Ti₁₆N₁₅ [#229], no spin by r2SCAN -> enthalpy of formation -1.91 eV per atom